{"compound": "CaGa2O4", "space_group": "Pna21", "method": "r2SCAN", "r²SCAN energy gap without spin-orbit interaction [eV]": 3.77}
{"compound": "Cs₃In₂Bi₃", "space_group": "Cmcm, #63", "method": "r²SCAN+rVV10", "density of states at the Fermi level [per eV per atom]": 0.035}
{"compound": "La₇Ni₃", "space_group": "P6₃mc, #186", "method": "r2SCAN", "La 5d partial density of states at the Fermi level per eV per La atom": 0.98, "La 4f partial density of states at the Fermi level per eV per La atom": 0.096, "Ni 3d partial density of states at the Fermi level per eV per Ni atom": 0.25}
{"compound": "Ni₃V₂Se₈", "space_group": "Pbam, #55", "method": "r²SCAN with spin–orbit coupling", "r2SCAN Eg w/ SOC [eV]": 0.35}